First-principles data

1. Cl at the Ir Σ11 (113) symmetric tilt GB with [1-10] tilt axis (fcc), A = 0.86 nm² per solute: PBEsol (remark: only its sign in r2SCAN was checked against measurements) effect of solute on work of separation, per solute atom, Rice-Wang (positive = cohesion-enhancing, negative = embrittling), without solute rearrangement to other surface sites -5.01 eV
2. α-gallium mononitride, Mn(Ga), charge 0, spin 2, about C3v symmetry, nucleus: Ga with 4 N at 1.95 to 1.96 Å, 3.17 Å from the atom with the most spin, mean of 3 alike: r2SCAN on HSE06 geometries (remark: the isotropic part lacks core polarization; in a test radical the isotropic part was over 25% off the all-electron value) ⁶⁹Ga isotropic hyperfine coupling 8.12 MHz, axial hyperfine coupling constant b of ⁶⁹Ga (with A∥ = a + 2b) 0.53 MHz
3. process CH3C(O)OOH + SiH(OH)(GeH3)2 → CH3COOH + Si(OH)2(GeH3)2 in the aqueous phase, undissociated species, c = 1 mol/L, pure H2O as implicit solvent only: ωB97M-V/C-PCM//B3LYP-D4 (remark: checked against only a few measurements) free-energy change ΔG from reactants to products at 25 °C -432.6 kJ mol⁻¹
4. β-trisilicon tetranitride in P6_3/m, no. 176, vacant N lattice site, N 2c site on the threefold axis, +1 charge state, free-carrier scattering neglected, defect concentration 1 × 10²⁰ cm⁻³: HSE06 (partly with r2SCAN force constants) + T-matrix and Boltzmann transport (remark: the same calculation in r2SCAN missed its lab check on dopants that give free carriers; the defect's scattering is probably a little low; this method makes the pure crystal's conductivity far too high; a lower structure may have been missed; this charge state may not be the stable one) mode-averaged phonon-defect scattering rate at ν = 2 THz 0.84 ns⁻¹, mode-averaged phonon-defect scattering rate at ν = 3 THz 7.6 ns⁻¹, mode-averaged phonon-defect scattering rate at ν = 4 THz 87 ns⁻¹, mode-averaged phonon-defect scattering rate at ν = 6 THz 130 ns⁻¹, mode-averaged phonon-defect scattering rate at ν = 8 THz 110 ns⁻¹, mode-averaged phonon-defect scattering rate at ν = 12 THz 110 ns⁻¹
5. wurtzite AlN with 12.5% Be and 12.5% Sn on the cation sublattice, zero stress, one Al36Be6Sn6N48 special quasirandom structure (SQS): HSE06 low-frequency dielectric constant for E ⊥ c, clamped cell 9.00, clamped static relative permittivity along the c axis 10.55
6. HCOOH adsorbed at the bare (100) facet of MgO, non-dissociative adsorption, θ = 0.71 nm⁻²: r2SCAN+rVV10 (remark: at best metastable, as a reacted form is lower in r2SCAN+rVV10) shortest adsorbate–surface O–Mg distance 2.03 Å, shortest adsorbate–surface C–O distance 1.49 Å, maximum change in C–O bond length upon adsorption 0.158 Å, maximum change in C–H bond length upon adsorption 0.012 Å, maximum change in O–H bond length upon adsorption -0.005 Å
7. amorphous Al2O3 film surface with an areal OH density of 7.2/nm², reaction O-H* + MoO2Cl2 → O-MoO2Cl* + HCl at a full inhibitor layer of methanethiol (bound by MeSH + OH* → CH3S* + H2O; 4.5 per nm²), less one molecule per cell,, supercell area of 1.11 nm²: HSE06-D3(BJ)//r2SCAN+rVV10 (remark: not checked against measurements; an unconfirmed saddle; one patch of a glass that a learned potential made; the slab has a lower form) apparent barrier (transition state vs. separated reactants) -0.11 eV, transition-state energy relative to the adsorbed state 1.53 eV
8. amorphous InGaZnO4 (cooled at 3 K/ps), Zn atom (bonded to 4 O and 1 H; to 4 O without the defect; 1.84 Å from the defect) at interstitial H (charge -1; as H on metal; nearest metals Ga at 1.6 Å, Zn at 1.8 Å, Zn at 2.5 Å, Ga at 2.6 Å and Zn at 2.7 Å): r2SCAN (remark: such values missed their lab check; a learned potential made the glass; usually not the lowest form at this charge) zinc-67 quadrupolar coupling C_Q 15.2 MHz, ηQ 0.74
9. dicopper oxide in Pn-3m, no. 224, nearest-neighbor H(i)–H(i) pair, charge state 0, C1 symmetry: HSE06 at r2SCAN's lattice (remark: the structure may be metastable in r2SCAN; the defect has a further local mode, which wasn't calculated) length of the defect's H-O bond 0.969 Å, d_avg(H–Cu) for the defect H nearest to Cu (2 Cu neighbors) 1.559 Å
10. Al(N(CH3)2)(CH3)2 adspecies on (110)-oriented, aluminum-terminated gamma TiAl: r2SCAN+rVV10//rev-vdW-DF2 (remark: the same calculation in rev-vdW-DF2 missed its lab check on binding energies; some starts fell apart, so it may be short-lived; the slab's lower magnetic state isn't used) ΔG_ads (harmonic approximation, 200 °C, 10 Pa) -0.44 eV, ΔG_ads (harmonic approximation, 300 °C, 10 Pa) -0.13 eV, ΔG_ads (harmonic approximation, 400 °C, 10 Pa) 0.18 eV
11. c-elemental silicon, nearest-neighbor Zn(Si)–H(i) pair, charge -1, Cs symmetry, local vibrational mode: the 2nd highest of 2: r2SCAN (remark: less sure, as it changed much in a smaller cell) Δω_harm (²⁸Si→³⁰Si, one Si at 1.50 Å from defect H) -2.6 cm^-1
12. gas-phase reaction SbCl3(PMe3) → SbCl3 + PMe3: a collision-limit estimate on CCSD(T)//PBE0-D3(BJ) (remark: not checked against measurements) upper limit of log10 k∞ (k∞ in s⁻¹) at 200 °C 12.7
13. one Re atom on free-standing pristine monolayer 1H-WS2: HSE06+rVV10 on r2SCAN+rVV10 geometries (remark: not checked against measurements; a trap on the path costs more to leave; assumes that the spin changes freely) penetration barrier through the sheet from the landing site 1.85 eV
14. gas-phase dissociative electron attachment e⁻ + Fe(C2Me2)(CO)3 → Fe(CO)3⁻ + MeC≡CMe, C2Me2: 2-butyne: PBE0-D3(BJ)//ωB97X-D3(BJ) (remark: not checked against measurements; the double hybrid and the other functionals disagree; a ground state's spin is unsure) Eth (thermochemical, 0 K) 0.14 eV
15. monoclinic zirconium oxide in P2_1/c, no. 14, O(i), charge +1, spin 1/2, about C1 symmetry, nucleus: Zr with 7 O at 2.07 to 2.27 Å, 3.25 Å from the atom with the most spin: HSE06 (remark: this charge is never the stable one; the isotropic part lacks core polarization) b(⁹¹Zr) (axial hf coupling, A∥ = a + 2b) -0.34 MHz
16. interstitial H near the interfaces of Hf0.5Zr0.5O2 on an interfacial SiO2 layer on Si(001), 6.5 Å into Si from interface 1, upper Si(001)/SiO2 interface, 2 Si bonds at q = +1, 1 Si bonds at q = -1: TASK (remark: one site in one model; its depth differs with its charge; the same calculation in HSE06 missed its lab check) effective correlation energy U (negative for negative-U behavior), charge state 0 -0.10 eV
17. an isolated pair of neutral Rb and Cs atoms, lowest electronic state found, the interaction energy over the bare nuclei's repulsion: scalar-relativistic r2SCAN (remark: not checked against measurements) screening function χ at an internuclear separation of 0.35 Å 0.0954, screening function χ at an internuclear separation of 0.4 Å 0.0748, screening function χ at an internuclear separation of 0.45 Å 0.0599, screening function χ at an internuclear separation of 0.5 Å 0.0493, screening function χ at an internuclear separation of 0.6 Å 0.0346, screening function χ at an internuclear separation of 0.7 Å 0.0241
18. α-cristobalite SiO2(101) with 4.9 Q3 silanols (single Si-OH) per nm², reaction O-SiMe3* + NH3 → O-H* + SiMe3(NH2) (inhibitor's displacement; following O-H* + SiMe3(NMe2) → O-SiMe3* + HNMe2; the grafted Si is bonded to one O of the surface), surface supercell of 1.63 nm²: transition-state theory on RPBE//r2SCAN+rVV10 (remark: not checked against measurements; a higher saddle may lie on the way) log10(k/s⁻¹) from the adsorbed state at 300 °C -5.0, log10(k/s⁻¹) from the adsorbed state at 400 °C -2.6
19. isolated system of one neutral argon atom and one neutral molybdenum atom, lowest-lying electronic state obtained: scalar-relativistic r2SCAN HOMO eigenvalue at an interatomic distance of 1.2 Å -3.99 eV, HOMO eigenvalue at an interatomic distance of 1.3 Å -4.41 eV, HOMO eigenvalue at an interatomic distance of 1.4 Å -4.23 eV, HOMO eigenvalue at an interatomic distance of 1.5 Å -4.00 eV, HOMO eigenvalue at an interatomic distance of 1.6 Å -3.78 eV, HOMO eigenvalue at an interatomic distance of 1.8 Å -3.45 eV
20. CH2NH(ads) → CH2N(ads) + H(ads) on Si-terminated PtSi(011) (axes b < a < c): harmonic transition-state theory on RPBE//rev-vdW-DF2 log10(k1/s⁻¹), forward step, T = 200 °C 0.2, log10(k1/s⁻¹), forward step, T = 300 °C 2.6, log10(k1/s⁻¹), forward step, T = 400 °C 4.3, 300 °C reverse rate constant per site at unit coverages, log10(k/s⁻¹) 1.8, base-10 logarithm of the reactive sticking coefficient at 300 °C -2.3
21. 4H-SiC in P63mc, O on C's site next to O on C's site, in its lowest form at each charge: r2SCAN (remark: not checked against measurements) relaxation volume in charge state 0 3.3 Å^3, slope of the defect formation energy versus biaxial strain in the (001) plane (tensile positive) for charge state 0 -83 meV/%, strain derivative of the defect formation energy for uniaxial stress along [100] (tensile strain positive), charge state 0, minimum over defect orientations -156 meV/%, dE_f/dε for uniaxial stress ∥ [100] (ε > 0 in tension, q = 0, max. over orientations) 68 meV/%
22. interstitial Cl in amorphous In-Zn oxide (In:Zn = 1:1), Fermi level at the conduction band minimum, against ½Cl2: HISS (remark: a learned potential made the glass; not checked against measurements) σ(E_f) over sites, q = -1 0.32 eV
23. α-AlF3(01-12) carrying one AlF3 adspecies, reaction Al(C2H5)* + F* + C2H6(g) → Al(C2H5)2* + HF(g) at the added Al atom (originally bonded to 5 F), cell area 1.92 nm²: RPBE//r2SCAN+rVV10 (remark: not checked against measurements; a state may be metastable) ligand uptake energy (negative = exothermic) 2.52 eV
24. gaseous Ru(O2CH)3⁺, triplet, cation of: tris(formato)ruthenium: B2GP-PLYP-D3(BJ)//ωB97X-D3(BJ) singlet–triplet splitting ΔEST (singlet minus triplet, no ZPE) 0.18 eV
25. wurtzite AlN with 8.33% Ca and 8.33% Si on the cation sublattice, (0001) film, -3% epitaxial strain, one Al40Ca4Si4N48 SQS supercell, single-domain state: r2SCAN+rVV10 (remark: this method missed its lab check) piezoelectric modulus d33,f of a laterally clamped film along the surface normal 2.34 pm/V
26. amorphous phase of In-Ga-Zn-O with 1:4:1 cation stoichiometry, Zn atom (bonded to 5 O at 1.92 to 2.25 Å), pristine, quenched model 2: LAK on r2SCAN geometries (remark: such values missed their lab check; a learned potential made the glass; the sign means little, as η is near 1) zinc-67 quadrupolar coupling C_Q 12.2 MHz
27. CHCHCHCHCHCHO(ads) → CHCHCHCHCHCO(ads) + H(ads) on the Rh(111) surface: RPBE//rev-vdW-DF2 (remark: not checked against measurements) energy change of the surface reaction, each species adsorbed on its own -0.37 eV
28. B-tantalum(V) oxide in C2/c, no. 15, Cr(Ta): HSE06 dNN(Cr–O) at q = -2 1.89 Å, Δr(Cr) from the lattice site, q = -2 0.13 Å
29. GaN (wurtzite), Y content 16.7% of cation sites, film orientation (0001), -2% biaxial strain, Ga40Y8N48 simulation cell, one quasi-random structure: r2SCAN+rVV10 (remark: not checked against measurements) low-frequency dielectric constant for E ⊥ c, clamped cell 10.31, clamped static relative permittivity along the c axis 11.92
30. K dissolved interstitially in a-SiCN:H with 39% H, in charge state +1, mean value across supercells: r2SCAN+rVV10 on r2SCAN geometries (remark: not checked against measurements; the glass is a bond-switching model) ΔE‡ for 10 Å migration from the lowest-energy site 0.81 eV
31. gaseous In(hfac), name: (hexafluoroacetylacetonato)indium: ωB97M-V without VV10//ωB97X-D3(BJ) permanent dipole moment (PDM) 2.17 D
32. aqueous [Ga(C2H3N3)2(H2O)4]³⁺, octahedral, singlet, ligand bound by 2 ring N, protonated at ring N ×2; ligand, in any protonation state: 1,2,4-triazole: ωB97M-V/SMD//B3LYP-D4 with no outer waters HOMO eigenvalue -11.020 eV, lowest unoccupied MO energy (orbital may be spatially diffuse) 0.304 eV, implicit solvation energy -1631.5 kJ mol⁻¹, electric dipole moment μ (centre-of-mass origin) 5.00 D